Simulation summary

With HSE06-D3(BJ)//r²SCAN+rVV10, we obtain for the reaction O-AlMeCl* + H2 → O-AlHCl* + CH4 (co-reactant's ligand exchange; following O-H* + AlMe2Cl → O-AlMeCl* + CH4; the grafted Al is bonded to one O and one OH of the surface) on (101) face of α-cristobalite (SiO$_{2}$) bearing 4.9 single silanols (≡Si–OH) per square nanometre (1.63 nm² supercell) a calculated gap of the thin slab with its surface states (before the step) of 6.39 eV, a highest occupied level of the slab (before the step, relative to vacuum) of -7.99 eV, a lowest unoccupied level of the slab (before the step, relative to vacuum) of -1.60 eV, a calculated gap of the thin slab with its surface states (at the transition state) of 5.34 eV, a calculated gap of the thin slab with its surface states (after the step, with any gaseous product gone) of 6.81 eV and a highest occupied level of the slab (after the step, with any gaseous product gone, relative to vacuum) of -8.45 eV. Calculations on the etch step ClF(g) → Cl (on the site's neighbour Si and a further Si) + F (on the site's own Si), with the surface's Si-Si parted, and Si-Cl formed (the first reaction of ClF near the Si-Si dimer bond of (*Si)2(*SiCl)SiCl) on Cl-Si(100) surface (2×1, 1 Cl on each dimer atom) (1.18 nm² surface cell) with r²SCAN+rVV10 (remark: a ligand bridges two atoms, which the equation doesn't show; its k-points omit Γ, so the gap may be too wide) yield a calculated gap of the thin slab with its surface states (with the products adsorbed) of 1.50 eV.